Calculated properties

Compound	Space group	System	Functional	3D migration energy barrier E_m [eV]
diamond-cubic elemental silicon	#227	interstitial C (C_{i}) diffusion, q=0	r²SCAN	0.65